We ran SevenNet-0 (machine-learned potential) on the point defect Sb_Ge in tetragonal Ge2SiC (space group #115) (substitution level 1/16) (remark: doubtful: it relaxed to a cell whose proportions differ from the given one's by over 8%) and found that its substitution energy is 0.8 eV.
When the (11-20) surface of Al5AsSb4 (space group R3m) (8.6 Å film) is calculated with PBEsol, the electron affinity is 4.3 eV.